Crystal & System & Theory & Remark & Result \\
\hline
otherwise H-covered Si(001)-2×1 & reaction CH3* + H* → CH4(g) (recombinative desorption) at neighbouring atoms of two dimers in one row (Si-CH3 and Si-H), 2.36 nm² cell & transition-state theory on r2SCAN+rVV10 & this method missed its lab check on barriers; a state with two lone dangling bonds may have a lower, spin-polarized form & log k (base 10, s⁻¹), 400 °C -9.2; log k (base 10, s⁻¹), 600 °C -4.1; log k (base 10, s⁻¹), 800 °C -0.8; log k (base 10, s⁻¹), 1000 °C 1.4 \\
otherwise chlorine-terminated Si(001) 2x1 surface with rebonded SB-type steps & reaction Cl* + H* → HCl(g) (recombinative desorption) at two neighbouring rebonded atoms at a step's foot (Si-Cl and Ge-H), periodic surface cell, 4.73 nm² & transition-state theory on RPBE//r2SCAN+rVV10 & r2SCAN+rVV10 missed its lab check on barriers; the products lie above the transition state; the saddle may be that of another motion & log k (base 10, s⁻¹), 400 °C -1.5; log k (base 10, s⁻¹), 600 °C 2.1; log k (base 10, s⁻¹), 800 °C 4.4; log k (base 10, s⁻¹), 1000 °C 6.0 \\
α-cristobalite SiO2(101) surface with a single-silanol density of 4.9 nm⁻² & reaction O-Hf(NEtMe)3* + MeOH → O-Hf(NEtMe)2(OMe)* + HNEtMe (co-reactant's ligand exchange; following O-H* + Hf(NEtMe)4 → O-Hf(NEtMe)3* + HNEtMe; the grafted Hf is bonded to one O and one OH of the surface), periodic surface cell, 1.63 nm² & transition-state theory on ωB97M-V//r2SCAN+rVV10 & r2SCAN+rVV10 missed its lab check on barriers; a barrierless path may exist; the products lie above the transition state & log10(k/s⁻¹) from the adsorbed state at 100 °C 10.3; log10(k/s⁻¹) from the adsorbed state at 200 °C 10.9; log10(k/s⁻¹) from the adsorbed state at 300 °C 11.2; log10(k/s⁻¹) from the adsorbed state at 400 °C 11.5 \\